Computed values

Crystal & Symmetry & System & Theory & Remark & E$_{surf}$ [J m-2] \\
\hline
Os1 P4 Si2 & Pc & (001) slab & r2SCAN meta-GGA & may be polar & 1.49 \\
Ge2 W1 & I4/mmm & (110) slab & r2SCAN meta-GGA & - & 1.85 \\
Ca3LaO4 & Pm-3m & (100) surface & r2SCAN meta-GGA & - & 0.61 \\
Cu3OCl2 & Imm2 & (010) surface & r2SCAN meta-GGA & - & 0.09 \\
Ni6 Rh1 Zr2 & C2/m & (26$\bar{1}$) slab & r2SCAN meta-GGA & - & 2.24 \\
Be3 Ga7 Ir8 Pt2 & P4mm & (101) slab & r2SCAN meta-GGA & - & 1.68 \\
Be1 Li18 P3 Zn5 & P31m & (11$\bar{2}$1) slab & DFT (PBEsol) & - & 0.80 \\
Ni2 Pt7 & P$\bar{3}$1m & (0001) slab & r2SCAN meta-GGA & - & 1.31 \\
Mg2 O4 Pb1 & P4$_1$22 & (103) slab & r2SCAN meta-GGA & may be polar & 1.45 \\
NaSr3Mn4O12 & P-3m1 & (11-20) surface & r2SCAN meta-GGA & - & 0.91 \\
Ru4 Sn13 Sr3 & Pm$\bar{3}$n & (210) slab & r2SCAN meta-GGA & - & 0.85 \\
Cs1 H3 O4 Ti1 & R$\bar{3}$m & (0001) slab & r2SCAN meta-GGA & - & 0.20 \\
B4 Hf2 N3 Sc3 & P6$_3$mc & (10$\bar{1}$4) slab & r2SCAN meta-GGA & - & 2.91 \\
Cu2V2O7 & Fdd2 & (100) surface & r2SCAN meta-GGA & - & 0.52 \\
F24 P8 Pt1 Ru1 & R3m & (10$\bar{1}$1) slab & r2SCAN+rVV10 & - & 0.13 \\
Br18 Cs6 Pb5 Tl1 & P$\bar{1}$ & (111) slab & r2SCAN+rVV10 & may be polar & 0.27 \\
B1 Be3 In1 P4 & P$\bar{4}$3m & (111) slab & r2SCAN meta-GGA & perhaps lowered by a distortion & 0.45 \\
Ir3 Rh1 Si2 & P$\bar{4}$m2 & (101) slab & r2SCAN meta-GGA & - & 2.18 \\
Ge2 O6 Pt1 & P4$_2$/mnm & (100) slab & r2SCAN meta-GGA & - & 1.53 \\
Au7 Cu11 Si2 & C2 & (11$\bar{1}$) slab & r2SCAN meta-GGA & - & 1.25 \\
Al1 Cs3 In2 Te6 & I4/mcm & (101) slab & r2SCAN+rVV10 & - & 0.33 \\
Ir1 Mo1 Pd1 & P2/m & (001) slab & r2SCAN meta-GGA & - & 1.45 \\
Ba1 F1 Mg1 Sb1 & P4/nmm & (001) slab & r2SCAN meta-GGA & - & 0.71 \\
Cs2InGaF6 & R3 & (01-12) surface & r2SCAN+rVV10 & perhaps lowered by a distortion & 0.34 \\